Calculated properties

Mg-Al compound Mg3Al5 (P63/mmc)
functional: r²SCAN
reflectance (450 nm): 84 %
reflectance (550 nm): 83 %
reflectance (633 nm): 85 %
reflectance (650 nm): 85 %